fivefold site of GaF<sub>3</sub>(01-12), reaction Ga(C2H5)2* + F* + C2H6(g) → Ga(C2H5)3* + HF(g) at a top Ga atom (originally bonded to 5 F), surface unit cell of 2.01 nm²
functional: r²SCAN+rVV10
remark: not checked against measurements; a state may be metastable
energy of reaction for ligand uptake: 1.97 eV

reaction AlH(dmap)* → AlH* + dmap* on Al-terminated Ni<sub>2</sub>Al<sub>3</sub>(10-11), dmap: 1-dimethylamino-2-propoxide
functional: r²SCAN+rVV10//rev-vdW-DF2
remark: this method puts whole depositions too far uphill
reaction energy E<sub>rxn</sub>, non-interacting separate adsorbates: -0.08 eV

reaction Si<sub>3</sub>H<sub>8</sub>* → SiH<sub>3</sub>SiH<sub>2</sub>SiH<sub>2</sub>* + H* on Ni/Si-terminated NiSi(111) precovered with 1.9 (EtCp) per nm², 1.54 nm² surface supercell
functional: rev-vdW-DF2
remark: this method missed its lab check on clean surfaces' barriers; a lower path, on which other bonds change too, may exist; the clean surface's value is doubtful; the clean surface's cell may differ in width
difference in gas-referenced transition-state energy between the covered and clean surfaces (covered − clean): 0.65 eV

tungsten on the hafnium site near the a-HfO<sub>2</sub>/1L-WSe<sub>2</sub> interface, distance to interface 1 = 2.7 Å, in a-HfO<sub>2</sub>, O coordination number 7
functional: TASK
remark: one site in one model; shallow levels aren't counted
stable defect charge at E<sub>F</sub> = E<sub>V</sub> of 1L-WSe<sub>2</sub>: 2 e
energetically favored charge state for a Fermi energy at the bottom of the conduction band of single-layer WSe<sub>2</sub>: 0.00 e

bare Si(100), with buckled dimers (p(2×2)), surface Si atom (bonded to 3 Si, and to N of the adsorbate; 0.3 Å below the adsorbate-free surface's top heavy atom; one of 2 alike) beside the adsorbed product of the step Ti(NMe2)4 → Ti(NMe2)3* + NMe2*, coverage 0.85 per nm²
functional: PBEsol ΔSCF on r²SCAN+rVV10 geometries
remark: its lab check passed, but had no case like this; the product may have lower forms
BE(Si 2p3/2) relative to E<sub>vac</sub> of the surface prior to adsorption (single-line experimental calibration): 104.76 eV
silicon 2p3/2 core-electron binding energy shift (ΔCEBE) from the same level in the substrate: 0.42 eV

amorphous indium-gallium oxide (3:1 In:Ga), In atom (bonded to 5 O; 3.99 Å from the defect) at interstitial H (charge -1; as H on metal; nearest metals In at 2.0 Å, In at 2.1 Å, In at 2.1 Å, In at 2.4 Å and In at 4.0 Å)
functional: LAK on r²SCAN geometries
remark: such values missed their lab check, which had only other elements; a learned potential made the glass; usually not the lowest form at this charge
¹¹⁵In C_Q: -188 MHz

breaking of the Si-O bond in a cluster model of SiO<sub>2</sub>, Si(OH)<sub>2</sub>F-OSiH<sub>3</sub>, on reaction with H<sub>3</sub>PO<sub>4</sub> in the aqueous phase, A-type (associative) path, +1 explicit H2O, 1 M etchant
functional: DLPNO-CCSD(T)/CBS//B3LYP-D4 plus ωB97M-V/SMD solvation
remark: this method missed its lab check
free energy of activation ΔG<sub>act</sub> (25 °C, max. rise from reactants or any prior minimum): 67.5 kJ/mol
lg(k/s⁻¹) per bond from Eyring theory at 25 °C and c(etchant) = 1 mol/L: 1.0

amorphous Al<sub>2</sub>O<sub>3</sub> with 7.2 F atoms/nm², F atom (bonded to C, and to Al of the surface) of intact adsorbed hexafluorobutadiene, surface coverage 0.90 nm⁻²
functional: PBEsol ΔSCF on r²SCAN+rVV10 geometries
remark: not checked against measurements; one small patch, and a learned potential made the glass; the surface is metastable, as it has a lower form
F 1s XPS peak shift on the binding-energy scale (zero at F bonded to C in gas-phase C<sub>4</sub>F<sub>6</sub>, with its heavy neighbor 1.35 Å away): 0.92 eV

amorphous indium-gallium oxide (1:1 In:Ga), O atom (bonded to 1 In and 2 Ga at 1.85 to 2.12 Å), pristine, quenched model 5
functional: HSE06 on r²SCAN geometries
remark: such values missed their lab check; a learned potential made the glass
¹⁷O quadrupole coupling C_Q (eQV_zz/h): 6.00 MHz

hydroxylated wurtzite ZnO(0001) (5.6 bridging OH/nm²), C atom (in C9H17N2Zr; bonded to H, 2 C and Zr; one of 5 alike) of the adsorbed product of the step O-H* + ZrCp(NMe2)3 → O-Zr(C5H5)(NMe2)2* + HNMe2, surface coverage 0.92 nm⁻²
functional: PBEsol ΔSCF on r²SCAN+rVV10 geometries
remark: not checked against measurements; the slab has an unscreened polarization field; the product may have lower forms
ΔBE(C 1s) vs. gas-phase ZrCp(NMe2)3 C bonded to H, 2 C and Zr: -2.12 eV

fluorinated monoclinic HfO2(-111), with 18.3 F per nm², band of the Hf-F stretch of F bonded to two Hf (mixed with the skeletal bend at Hf bonded to four F and three O; skeletal bend at Hf bonded to three F and four O; the lower in wavenumber of 2 such; 3 modes per cell), 1.3 nm² supercell
functional: rev-vdW-DF2
remark: such values missed their lab check in r2SCAN+rVV10; less sure, as it couples to atoms that were held
intensity-weighted mean harmonic frequency: 368 1/cm

2H-WSe2 [P63/mmc], Nb on W's site next to P on Se's site, 2H polytype, at the measured lattice, charge 0, Cs symmetry, local vibrational mode: the highest of 3
functional: PBEsol
harmonic vibrational frequency: 368 1/cm

layer of (100)-oriented o-Hf<sub>0.5</sub>Zr<sub>0.5</sub>O<sub>2</sub> with an amorphous SiO<sub>2</sub> underlayer, added F atom (bonded to 1 Zr at 2.08 Å and 1 Hf at 2.09 Å with an angle of 113°; 0.3 Å into the orthorhombic Hf0.5Zr0.5O2 from the interface) at an O vacancy with added 2 F (charge +2; 0.3 Å into the orthorhombic Hf0.5Zr0.5O2 from the interface) in a stack
functional: HSE06
remark: one small model of the interface; the alloy is an ordered stand-in; the defect has rebonded away from its first site
IAO partial charge on F in the ground state: -0.47 e

zinc-blende gallium monophosphide, H<sub>i</sub>–Si<sub>Ga</sub> center, charge 0, C3v symmetry, atom: the defect's Si, with 1 H and 4 P as neighbours
functional: r2SCAN
highest single-atom vibrational wavenumber with all other atoms frozen: 394 1/cm
ν̃_E (intermediate-stiffness axis, all other atoms fixed): 394 1/cm
Einstein wavenumber along the softest principal axis (all other atoms fixed): 366 1/cm

initially bare Mo(211), after adsorbing 16.5 N per nm², reaction 1/2 N2(g) → N(surface), 0.97 nm² cell
functional: r²SCAN+rVV10
remark: this method missed its lab check; a rebuilt layer, which a real surface needn't reach; its electronic state is in doubt; r2SCAN+rVV10's magnetism here may be an artefact
mean ΔE<sub>rxn</sub> from zero up to this coverage: -1.35 eV
ΔE<sub>r</sub> averaged over the coverage interval starting at 12.4 nm⁻² and ending at this coverage: -0.62 eV

V_W in the near-interface region of amorphous Al<sub>2</sub>O<sub>3</sub> on a WSe<sub>2</sub> monolayer, 3.2 Å into the monolayer WSe2 from interface 2, at a site bonded to 6 Se, Fermi level at the VBM of monolayer WSe2, against bcc W
functional: HSE06+D3(BJ)
remark: one site in one model; includes a wider rearrangement of the stack; the carrier is trapped on other atoms nearby; not converged with the cell's size; a broken-symmetry spin state; a hybrid's energy for a metal is a doubtful reference; not checked against measurements
E<sub>form</sub>(q = -3): 8.58 eV

germanium(II) telluride [R3m, no. 160], polar rhombohedral structure, shear along [-12-10] on (10-11), other stresses fully relaxed
functional: RPBE
remark: the same calculation in r2SCAN missed its lab check; the functionals may not fail in the same way
ideal shear strength τ<sub>max</sub> (first peak of true stress vs. strain): 1.90 GPa

zinc blende GaN with Zn on 25% of the cation sites and Sn on 25% of the cation sites, stress-free, one quasi-random Ga24Zn12Sn12N48 cell
functional: LDA
remark: not checked against measurements
a lattice parameter: 4.585 Å

amorphous In-Ga-Zn oxide (In:Ga:Zn = 3:1:1), In atom (bonded to 6 O; to 5 O without the defect; 3.31 Å from the defect) at an O vacancy with one H 3.4 Å away (charge -1; as H on metal; the missing O was bonded to 2 In, 1 Ga and 1 Zn; the metals nearest to the vacant site are In at 1.9 Å, In at 1.9 Å, In at 2.5 Å, Zn at 2.5 Å and Ga at 3.3 Å)
functional: HSE06 on r²SCAN geometries
remark: such values missed their lab check, which had only other elements; a learned potential made the glass; metals trap two of the electrons, and in HSE06 such forms are almost never as stable as charge +1
¹¹⁵In C_Q: -132 MHz

pristine cobalt (0001) substrate, surface Co atom (bonded to H and 9 Co, and to Al of the adsorbate; level with the adsorbate-free surface's top heavy atom) beside the adsorbed product of the step AlHMe2 → AlMe2* + H*, surface coverage 1.19 nm⁻²
functional: PBEsol ΔSCF on r²SCAN+rVV10 geometries
remark: its lab check passed, but had no case like this; the product may have lower forms; about the mean of a spin-split line
cobalt 2p3/2 core-electron binding energy shift (ΔCEBE) from the same level in the substrate: -0.13 eV

gas-phase ligand-exchange reaction InCl<sub>3</sub> + SiH<sub>2</sub>I<sub>2</sub> → InCl<sub>2</sub>I + SiH<sub>2</sub>ClI
functional: PW6B95-D3(BJ)//ωB97X-D3(BJ)
remark: not checked against measurements
enthalpy barrier at 298 K with respect to the free reactants on the singlet potential energy surface: 15.7 kJ/mol

amorphous Ga-Zn oxide (Ga:Zn = 1:5), O atom (bonded to 2 Ga and 2 Zn at 1.86 to 2.30 Å), defect-free, quenched sample 7
functional: r2SCAN
remark: such values missed their lab check; a learned potential made the glass
¹⁷O quadrupole coupling C_Q (eQV_zz/h): -3.49 MHz
η<sub>Q</sub>: 0.69

water-induced Mo–O bond scission in aqueous MoO<sub>2</sub>(OH)-OMoO<sub>2</sub>OH (a molecular model of MoO<sub>3</sub>), hydrolytic cleavage in neat water with 3 additional explicit waters
functional: ωB97M-V/SMD//B3LYP-D4
remark: this method missed its lab check; the metal has fewer neighbors than in many solids, so may react far more easily than its film; the metal may hold too few waters; ωB97M-V's barriers on metals are below measured ones; forms with a further bridge, which can be much lower, were left out
free energy of activation ΔG<sub>act</sub> (25 °C, max. rise from reactants or any prior minimum): 35.4 kJ/mol
base-10 logarithm of the per-bond Eyring rate (s⁻¹) in neat water at 25 °C: 6.6

homogeneous gas reaction in which Ru(CH<sub>2</sub>CHCH<sub>2</sub>)<sub>2</sub> oxidatively adds CH<sub>3</sub>OH to afford RuH(CH<sub>2</sub>CHCH<sub>2</sub>)<sub>2</sub>(CH<sub>3</sub>O)
functional: ωB97M-V//ωB97X-D3(BJ)
remark: this method missed its lab check on transition metals' reaction enthalpies
ΔH<sub>r</sub>(T = 298 K): -36.2 kJ/mol
Gibbs free energy of the products relative to the reactants at 100 °C and 1 bar: 28.4 kJ/mol
Gibbs free energy of the products relative to the reactants at 200 °C and 1 bar: 46.1 kJ/mol
Gibbs free energy of the products relative to the reactants at 300 °C and 1 bar: 63.6 kJ/mol
Gibbs free energy of the products relative to the reactants at 400 °C and 1 bar: 81.0 kJ/mol

pristine CoSi<sub>2</sub>(111) terminated by a complete Si–Co–Si triple layer, W atom (bonded to 5 Cl, and to Co and 2 Si of the surface) of intact adsorbed WCl5, surface coverage 0.91 nm⁻²
functional: r²SCAN on r²SCAN+rVV10 geometries
remark: may be in another magnetic state; at best metastable, as a reacted form is lower
Bader charge on W in the ground state: 1.68 e
q<sub>Bader</sub>(W) with the core hole (hole charge included): 1.28 e
local spin moment m<sub>s</sub>(W) in the ground state: -0.01 μB
μ<sub>spin</sub>(W) with the core hole: -1.53 μB
ΔN<sub>Bader</sub> of the adsorbate (core-hole state minus ground state, overestimates charge transfer): 1.21

pristine copper (100) substrate, Cl atom (bonded to Zr, and to Cu of the surface; one of 4 alike) of intact adsorbed ZrCl4, surface coverage 0.99 nm⁻²
functional: r²SCAN+rVV10
interatomic distance between bonded Cl and Zr atoms: 2.48 Å
interatomic distance of the Cl-Cu bond (adsorbate to substrate): 2.39 Å
height relative to the topmost heavy atom of the surface before adsorption: 2.5 Å

N on O's site near the interface of amorphous SiO<sub>2</sub> on amorphous InGaZnO<sub>4</sub> (model 2), 3.5 Å from interface 1 on the amorphous InGaZnO<sub>4</sub> side
functional: r2SCAN
remark: one site in one model; a metastable level in HSE06; the glass itself may hold the carrier; includes a wider rearrangement of the stack; an unsure charge correction; the same calculation in HSE06 missed its lab check
Fermi level above the amorphous InGaZnO<sub>4</sub> VBM at which charge states +3 and +1 have equal formation energy: 1.50 eV

the reaction WO2F2* → WO2F* + F* on Si-terminated tetragonal WSi2(112) precovered with 4.8 O per nm², 1.24 nm² cell
functional: rev-vdW-DF2
remark: this method missed its lab check on clean surfaces' barriers; the barrier may be too high, as the path starts above the reactants' lowest state; the saddle has no imaginary mode on a rigid slab; the surface itself rearranges; any barrier to entering the layer is left out
saddle-point energy with respect to the gaseous reactant: -2.84 eV

wurtzite aluminium nitride [P6<sub>3</sub>mc, no. 186], Ti<sub>Al</sub>–Sc<sub>Al</sub> center, charge -1, spin 1, about Cs symmetry, nucleus: Al with 4 N at 1.85 to 1.92 Å, 3.27 Å from the atom with the most spin, mean of 2 alike
functional: PBEsol on HSE06 geometries
remark: the isotropic part lacks core polarization
²⁷Al isotropic hyperfine coupling constant: 3.05 MHz
b(²⁷Al) = (A<sub>∥</sub> − A<sub>iso</sub>)/2: 0.28 MHz

amorphous indium-gallium oxide (2:1 In:Ga), O atom (bonded to 3 In and 1 Ga; 3.81 Å from the defect) at interstitial H (charge -1; as a hydroxyl; nearest metals In at 2.5 Å, Ga at 2.7 Å, In at 2.8 Å, In at 2.8 Å and Ga at 2.9 Å)
functional: LAK on r²SCAN geometries
remark: such values missed their lab check; a learned potential made the glass; it may ionize in a larger cell; metals trap two of the electrons, and in HSE06 such forms are almost never as stable as charge +1; includes a lasting rearrangement of the glass
¹⁷O quadrupole coupling C_Q (eQV_zz/h): 2.03 MHz

parallel bilayer of CdI2-type ZnBr2 on SnSe2 sliding from AbC AbC to AbC BcA stacking, stacking sequence read from the bottom up, capital letters denote anions, lattice-matched by strain
functional: optB86b-vdW
remark: not checked against measurements; sensitive to the choice of valence shells
AbC AbC-stacked interlayer binding energy: 17.85 meV/Å^2
energy barrier for sliding out of AbC AbC stacking: 17.42 meV per unit cell
sliding barrier normalized by interface area, out of AbC AbC stacking: 1.400 meV/Å^2
barrier to interlayer sliding from the AbC BcA stacking order: 9.02 meV per unit cell
maximum interlayer shear stress for sliding out of AbC AbC stacking: 289 MPa

4H-carborundum, Ti<sub>Si</sub>–O<sub>C</sub> center, 4H polytype, charge -1, spin 1/2, on the hexagonal site of C and the quasi-cubic site of Si, about Cs symmetry, nucleus: O with 2 Si at 1.68 Å and 1 Ti at 2.04 Å, part of the defect, 2.04 Å from the atom with the most spin
functional: r²SCAN on HSE06 geometries
remark: in a test radical the isotropic part was over 25% off the all-electron value
isotropic hyperfine parameter a for ¹⁷O: 10.9 MHz
uniaxial hyperfine constant b of the oxygen-17 nucleus (A∥ = a + 2b): 0.95 MHz